Crystal & Space group & System & Method & Result \\
\hline
Cd1 In1 Li1 Se3 & No. 8 & +2.4% equibiaxial strain in (001), other strain components zero & DFT (PBEsol) & theoretical smallest direct gap 0.982 eV \\
Pt1 Sr1 Ti1 & No. 129 & with the lattice vectors of SrHfPt & DFT-LDA & density of states within about 0.2 eV of the Fermi level 1.044 states/eV per atom \\
WZrTa2Ge2 & I4mm & on the lattice of HfZrTa2Ge2 & WC & density of states within about 0.2 eV of the Fermi level 0.625 states/eV per atom \\
ordered Mg$_{0.2}$Cd$_{0.8}$O & No. 82 & ε_[001] = -0.75%, uniaxial & HSE06 hybrid DFT & lowest optical phonon at the zone centre (negative if imaginary) 87.27 cm⁻¹ \\